Calculated properties

Q: What does ωB97M-V//r2SCAN+rVV10 give for the reaction Ru(EtCp)2 → Ru(EtCp)* + EtCp* (Ru(EtCp)2 = bis(ethylcyclopentadienyl)ruthenium) at a full inhibitor layer of aniline (bound by aniline → C6H6N* + H*; 2.7 per nm²), less one molecule per cell, on bare a-Al2O3 (1.11 nm² cell) (remark: not checked against measurements; an unconfirmed saddle; one patch of a glass that a learned potential made)?
A: The transition-state energy (relative to the separated reactants) is 2.85 eV and the shift of the transition-state energy by the inhibitor (inhibited less uninhibited surface, each at its best site) is 2.16 eV.

Q: What does optB88-vdW//r2SCAN+rVV10 give for the reaction C3H7Cl2Si* + H2 → C3H8Cl2Si + H* at a full inhibitor layer of trichloro(propyl)silane (bound by Si(nPr)Cl3 → SiC3H7Cl2* + Cl*; 1.7 per nm²) on bare TiN(100) (1.78 nm² cell) (remark: r2SCAN+rVV10 missed its lab check on layers' densities and losses)?
A: The activation barrier (from the adsorbed state) is 1.37 eV, the transition-state energy (relative to the separated reactants) is 1.08 eV, the reaction energy (from the separated reactants to the adsorbed products) is 0.58 eV, the reaction energy (from the separated reactants to the separated products) is 2.15 eV and the desorption energy of the gaseous product is 1.57 eV.

Q: What does rev-vdW-DF2//r2SCAN+rVV10 give for the reaction O-H* + MoF6 → O-MoF5* + HF on aminated monoclinic HfO2(001), with 3.8 bridging NH2 and 3.8 bridging OH per nm² (1.06 nm² cell) (remark: not checked against measurements; the slab has a lower form)?
A: The reaction energy (from the separated reactants to the adsorbed products) is -0.56 eV, the reaction energy (from the separated reactants to the separated products) is 0.05 eV and the desorption energy of the gaseous product is 0.60 eV.

Task: estimate the transition-state theory on optB88-vdW//r2SCAN+rVV10 result for the reaction Ru(EtCp)2 → C14H17Ru* + H* (by C-H scission; Ru(EtCp)2 = bis(ethylcyclopentadienyl)ruthenium) at a full inhibitor layer of (diethylamino)trimethylsilane (bound by SiMe3(NEt2) → SiC7H18N* + ½ H2; 1.9 per nm²) on bare Ru(0001) (1.57 nm² cell, gas at 10 Pa) (remark: not checked against measurements; assumes that the H is carried off; the inhibitors move aside, over an unknown barrier; with estimated vibrations).
Answer: log10 of the net rate per site in s⁻¹, ignoring competing reactions (150 °C) -4.4, log10 of the net rate per site in s⁻¹, ignoring competing reactions (250 °C) -3.9 and log10 of the net rate per site in s⁻¹, ignoring competing reactions (350 °C) -3.5

Q: What does r2SCAN+rVV10 give for the reaction Hf(MeCp)2Me2 → C14H19Hf* + H* (by C-H scission; Hf(MeCp)2Me2 = dimethylbis(methylcyclopentadienyl)hafnium) at a full inhibitor layer of acetic acid (bound by AcOH → C2H3O2* + ½ H2; 7.4 per nm²), less one molecule per cell, on clean tungsten (110) surface (1.48 nm² cell)?
A: The reacting C-H distance at the transition state is 1.85 Å, the reacting H-W distance at the transition state is 2.01 Å and the reacting C-W distance at the transition state is 3.63 Å.

Task: estimate the RPBE//r2SCAN+rVV10 result for the reaction Mo(C6H6)2 → C12H11Mo* + H* (by C-H scission) on clean copper (111) surface (0.88 nm² cell) (remark: not checked against measurements; a structure isn't fully relaxed).
Answer: reaction energy (from the separated reactants to the adsorbed products, with the surface annealed) 1.47 eV

Q: What does transition-state theory on r2SCAN+rVV10 give for the reaction Mo(CO)2(NO)* + H2 → MoH(CO)2(NO)* + H* (with that H on an atom that held the fragment) on amorphous SiO2 with 4.1 OH per nm², carrying the product of O-H* + Mo(MeCp)(CO)2(NO) → O-Mo(CO)2(NO)* + MeCpH (1.45 nm² cell, gas at 10 Pa) (remark: not checked against measurements; one patch of a glass that a learned potential made; the slab has a lower form; with estimated vibrations)?
A: The log10 of the prefactor of the reaction from the adsorbed state in s⁻¹ (250 °C) is 13.2 and the log10 of the rate constant of the reaction from the adsorbed state in s⁻¹ (250 °C) is 4.2.